Calculated properties

reaction Ta(N(CH3)2)(NH)* → Ta(N(CH3)2)N* + H* on N-terminated ε-TaN(10-11) by r²SCAN+rVV10//rev-vdW-DF2 (remark: this method puts whole depositions too far uphill) => reaction energy with each species adsorbed separately -0.83 eV
ordered Hf₀.₅Zr₀.₅O₂ [Cmmm, No. 65], interstitial P atom (Pᵢ) by HSE06 (remark: a lower state may be missing; a charge may not be stable; this method missed its lab check on levels) => PL FWHM (300 K, hole capture, initial charge -4) 0.52 eV
IrAl [Pm-3m], Mg on Al's site by LAK + defect scattering theory (remark: not checked against measurements; may not be converged with the cell's size; spin-orbit coupling would change it) => dρ_0/dc (c → 0) 0.925 μΩ cm per at.%
layered hexagonal (held flat) ZnO with Mg on 50% of the cation sites, clamped to the wurtzite phase's (0001) plane at +1% biaxial strain, one quasi-random Zn24Mg24O48 cell by r²SCAN (remark: not checked against measurements) => cell parameter a 3.287 Å, unit-cell dimension along the c axis 4.554 Å
α-cristobalite SiO₂(101) with a single-silanol density of 4.9 nm⁻², band of the antisymmetric N-C stretch of CH3 bonded to N (mixed with the rock of CH3 bonded to N; the higher in wavenumber of 2 such; one mode per cell) at the reacting site after the step O-H* + HfCp(NMe2)3 → O-Hf(C5H5)(NMe2)2* + HNMe2, 1.6 nm² per periodic cell by r²SCAN+rVV10 (remark: such values missed their lab check in r2SCAN+rVV10; the product may have lower forms) => harmonic normal-mode frequency 1177 cm⁻¹
hydroxylated monoclinic HfO2(001), with 7.6 bridging OH per nm², after adsorbing 7.6 HF per nm², 1.05 nm² cell by r²SCAN+rVV10 (remark: a rebuilt layer, which a real surface needn't reach) => ⟨q_Bader⟩ before modification, surface Hf sites taking up 1 added F 2.71 e, mean Bader charge of surface Hf bonded to 1 added F, after modification 2.77 e, ⟨d(Hf–O)⟩ of the intact back bonds before modification for surface Hf bonded to 1 of the added F atoms 2.140 Å, post-modification average Hf–O back-bond distance (unbroken bonds) at surface Hf sites with 1 added F 2.168 Å
amorphous InGaZnO4, Zn atom (neighbours O at 1.90, 2.11, 2.12, 2.14 and 2.18 Å; nearest metal Ga at 2.82 Å), defect-free, quenched sample 2 by LAK ΔSCF on r²SCAN geometries (remark: not checked against measurements; a learned potential made the glass) => Zn 2p core-level shift (CLS) from the mean Zn binding energy in the pristine film 0.03 eV
the gas-phase reaction WOCl3 → WCl3 + O by a collision-limit estimate on ωB97M-V//PBE0-D3(BJ) with Lindemann falloff (remark: not checked against measurements) => upper-limit log10 k (k in s⁻¹) at 300 °C with 100 Pa of N₂ as bath gas -42.7
gaseous InMe2(NC4H8), NC4H8: pyrrolidino by PBE0-D3(BJ) => magnitude of the dipole moment 0.75 D, energy of the highest-lying occupied molecular orbital -5.65 eV, calculated frontier orbital energy gap 5.06 eV, zero-point vibrational energy 496.7 kJ mol⁻¹, standard entropy S° at 298 K 461 J/(mol K), calculated harmonic wavenumber of the strongest IR absorption band 2936 cm⁻¹
zincblende boron nitride, interstitial Al atom (Alᵢ), 1×10²⁰ cm⁻³ of defects in the +3 charge state, neglecting phonon-carrier scattering by HSE06 (partly with r²SCAN force constants) + T-matrix and Boltzmann transport (remark: the same calculation in r2SCAN missed its lab check on dopants that give free carriers; the defect's scattering is probably a little low) => average phonon-defect scattering rate at 3 THz due to force-constant changes only 0.40 ns⁻¹, average phonon-defect scattering rate at 4 THz due to force-constant changes only 1.3 ns⁻¹, average phonon-defect scattering rate at 6 THz due to force-constant changes only 6.5 ns⁻¹, average phonon-defect scattering rate at 8 THz due to force-constant changes only 22 ns⁻¹, average phonon-defect scattering rate at 12 THz due to force-constant changes only 180 ns⁻¹, average phonon-defect scattering rate at 16 THz due to force-constant changes only 290 ns⁻¹
adsorbate-free Ru(0001), C atom (bonded to 3 H and C) of intact adsorbed BuSH, surface coverage 0.99 nm⁻² by RPBE ΔSCF on r²SCAN+rVV10 geometries (remark: its lab check passed, but had no case like this; at best metastable, as a reacted form is lower; the hole is probably overscreened in this small cell) => BE(C 1s) relative to the Fermi edge with single-line experimental calibration 284.82 eV
aqueous reaction with reactants Cl₂ and Ge(OH)₂(SiH₃)₂ and products GeCl(OH)₂(SiH₃) and SiH₃Cl, 1 M in pure H2O, no dissociation, no explicit solvent waters by ωB97M-V/SMD//B3LYP-D4 (remark: checked against only a few measurements) => free-energy change ΔG from reactants to products at 25 °C -351.1 kJ mol⁻¹, change in electronic energy on reaction -352.8 kJ mol⁻¹
amorphous In-Ga-O with In:Ga = 1:1, O atom (neighbours Ga at 1.87 Å (which has 4 O), Ga at 1.97 Å (5 O), In at 2.11 Å (3 O); 3.3 Å from the defect) at an O vacancy holding one H (charge 0; as H on metal; the missing O was bonded to 3 Ga; nearest metals Ga at 1.8 Å, In at 2.0 Å, Ga at 2.7 Å, Ga at 3.3 Å and Ga at 3.4 Å) by LAK on r²SCAN geometries (remark: not checked against measurements; a learned potential made the glass; this form is never the stable one in HSE06) => one-third of the trace of the ¹⁷O hyperfine tensor -21.9 MHz, principal ¹⁷O HFCC (smallest in magnitude) -10.4 MHz, intermediate-magnitude principal value of the ¹⁷O hyperfine tensor -11.0 MHz, ¹⁷O hyperfine tensor eigenvalue of greatest magnitude -44.2 MHz
amorphous 1:1:2 indium-gallium-zinc oxide, O atom (bonded to 1 In, 1 Ga and 1 Zn at 1.83 to 2.13 Å), sample 5, generated by quenching, no defect introduced by r²SCAN (remark: such values missed their lab check; a learned potential made the glass) => ¹⁷O quadrupole coupling constant (C_Q) 5.37 MHz, EFG asymmetry parameter η 0.33
cyclo[CH₂CH₂CHCHCH] on the (111) face of C54 TiSi₂, Si-terminated by rev-vdW-DF2 => d(C_ads–Si_surf), shortest 1.94 Å, longest C–C bond in the adsorbed species 1.55 Å
hcp cobalt metal [P6₃/mmc, No. 194], Mo-vacancy pair (Mo_Co–Va_Co), most stable configuration on the diffusion path by RPBE (remark: a rival form or path lies close; this method missed its lab check) => minimum principal component of the elastic dipole tensor (positive = expansive) -1.5 eV, middle principal value of the elastic dipole tensor Pij (positive = expands the crystal) 0.0 eV, highest principal component of the elastic dipole tensor, P_max (positive for expansion of the host) 2.3 eV
the reaction OC(O)CFO* → OC(O)CO* + F* on Cu(111) by harmonic transition-state theory on rev-vdW-DF2 (remark: this method missed its lab check on barriers) => log10 k_fwd (s⁻¹) at 200 °C 1.9, log10 k_fwd (s⁻¹) at 300 °C 3.8, log10 k_fwd (s⁻¹) at 400 °C 5.1, log10 of the reverse rate constant in s⁻¹ at 300 °C, per site at unit coverages 7.9
gaseous CH3OCFCF2CF3 by ωB97M-V//ωB97X-D3(BJ) (remark: not checked against measurements) => adiabatic IP 7.37 eV
the Σ7 (321)[-111] symmetric tilt grain boundary in fcc Rh by LAK + Landauer transport (remark: the same calculation in r2SCAN missed its lab check) => RA product 0.495 fΩ m², average reflection probability R 53.5 %, specific Landauer conductance (per unit area) 1.081 ×10¹⁵ S/m²
monoclinic polymorph of ZrO₂ (space group P21/c), epitaxially strained to the (001) plane of the polar phase at -1% biaxial strain, in its own lowest-energy orientation by HSE06 on r²SCAN+rVV10 geometries (remark: not checked against measurements) => relative energy with respect to the ferroelectric Pca2_1 film -50.4 meV per formula unit
SiHF₃* → SiHF₂* + F* on Mo(110) by harmonic transition-state theory on RPBE//rev-vdW-DF2 (remark: the path may rise further; it probably has a faster way to split; only an estimate, as no saddle converged; the reactant is unbound in this method, so this means little) => log10 k_fwd (s⁻¹) at 200 °C 12.7, log10 k_fwd (s⁻¹) at 300 °C 12.7, log10 k_fwd (s⁻¹) at 400 °C 12.6
the reaction CH3CH2CH3* → CH3CH2CH2* + H* on Si-terminated NiSi2(111) by optB88-vdW//rev-vdW-DF2 (remark: the same calculation in rev-vdW-DF2 missed its lab check) => barrier height from the adsorbed reactant to the transition state 1.67 eV, transition-state energy referenced to the vapour-phase reactant 1.30 eV
Si(100) 2×1 with both atoms of every dimer bearing one H, etch step F2(g) → F (on a further Si and a further Si) + F (on its neighbour Si), with the surface's Si-Si parted (the first reaction of F2 near the Si-Si back bond of (*Ge)(*Si)(*SiH)SiH; Ge in place of one of the site's Si neighbours), 1.18 nm² slab cell by r²SCAN+rVV10 (remark: this method missed its lab check on barriers; another bond may react more easily; no saddle was found) => reaction barrier with respect to the path's starting point 0.00 eV
gas-phase DEA reaction TaO₂Br + e⁻ → TaOBr⁻ + O by r²SCAN-D4//ωB97X-D3(BJ) (remark: not checked against measurements) => thermodynamic threshold (T = 0 K) 5.28 eV